Computed values

[DFT-PBEsol] ScTe3, freestanding sheet: mean density of states in a window of roughly ±0.4 eV centred on E_F = 0.283 states/eV per atom
[DFT-PBEsol] Zn7Al (space group Fm-3m), neutral Zn vacancy (next to 12 Zn), 32-atom cell: mean density of states in a window of roughly ±0.4 eV centred on E_F = 0.304 states/eV per atom
[DFT-PBEsol] rhombohedral Pd3Te8 (space group R-3, rhombohedral), neutral palladium vacancy (VPd), supercell size: 33 atoms: mean density of states in a window of roughly ±0.4 eV centred on E_F = 0.508 states/eV per atom
[DFT-HSE06] trigonal manganese ditelluride (MnTe2) (space group P-3m1, trigonal): mean density of states in a window of roughly ±0.4 eV centred on E_F = 0.327 states/eV per atom, spin polarization ratio near the Fermi energy = 66.50 %, largest on-site spin moment = 4.074 μB [lab value: MnTe2 (pyrite, Pa-3): ordered moment = 5 μB (for Mn)]
[r2SCAN+D3(BJ)] trigonal SnTi2S6 (space group P-31m, trigonal), bismuth on the titanium site (BiTi), substituted fraction x = 1/6: mean density of states in a window of roughly ±0.4 eV centred on E_F = 0.178 states/eV per atom
[DFT-r2SCAN] tetragonal VTi2Zr2N5 (space group I4mm, tetragonal), neutral vanadium on the zirconium site (site 1 of 2), supercell size: 50 atoms: mean density of states in a window of roughly ±0.4 eV centred on E_F = 0.444 states/eV per atom, spin polarization ratio near the Fermi energy = 15.41 %, net spin magnetization integrated over the cell = 10.78 μB, largest on-site spin moment = 1.700 μB
[DFT-PBEsol] hexagonal FeZr5Sb3 (space group P6_3/mcm, hexagonal): mean density of states in a window of roughly ±0.4 eV centred on E_F = 0.723 states/eV per atom, spin polarization ratio near the Fermi energy = -5.18 %, largest on-site spin moment = 1.261 μB
[SCAN+rVV10] orthorhombic Al3Nb4 (space group Cmmm, orthorhombic), tin on the aluminum site (SnAl), substituted fraction x = 1/12: mean density of states in a window of roughly ±0.4 eV centred on E_F = 0.768 states/eV per atom
[SOGGA] tetragonal PtRh4Mg5 (space group P4/mmm, tetragonal), palladium on the platinum site (PdPt), substituted fraction x = 1/4: mean density of states in a window of roughly ±0.4 eV centred on E_F = 0.643 states/eV per atom
[DFT-PBEsol] MgScPt4Si2 (space group Amm2), Au substituting for Pt (site 2 of 2), 1 in 12: mean density of states in a window of roughly ±0.4 eV centred on E_F = 0.286 states/eV per atom
[DFT-r2SCAN] orthorhombic AuLa2 (space group Pnma, orthorhombic), nickel on the gold site (NiAu), substituted fraction x = 1/8: mean density of states in a window of roughly ±0.4 eV centred on E_F = 0.914 states/eV per atom
[DFT-r2SCAN] rhombohedral In2IrBa (space group R3m, rhombohedral), zinc on the indium site (ZnIn) (site 2 of 2), substituted fraction x = 1/16: mean density of states in a window of roughly ±0.4 eV centred on E_F = 0.536 states/eV per atom
[vdW-DF-C09] monoclinic Mo6Nb5Ta (space group C2/m, monoclinic), hafnium on the niobium site (HfNb) (site 3 of 3), substituted fraction x = 1/10: mean density of states in a window of roughly ±0.4 eV centred on E_F = 0.782 states/eV per atom
[r2SCAN+SOC] monoclinic Ge5Si4C (space group Cm, monoclinic), neutral native silicon interstitial (Si_i), supercell size: 30 atoms: mean density of states in a window of roughly ±0.4 eV centred on E_F = 0.110 states/eV per atom
[DFT-r2SCAN] rhombohedral GaCo3Mg2 (space group R-3m, rhombohedral), rhodium on the cobalt site (RhCo), substituted fraction x = 1/12: mean density of states in a window of roughly ±0.4 eV centred on E_F = 0.448 states/eV per atom, spin polarization ratio near the Fermi energy = -28.64 %, net spin magnetization integrated over the cell = 16.61 μB, largest on-site spin moment = 1.691 μB
[DFT-PBEsol] Cr3Si-type AlMo3, zirconium on the aluminum site (ZrAl), substituted fraction x = 1/8: mean density of states in a window of roughly ±0.4 eV centred on E_F = 0.483 states/eV per atom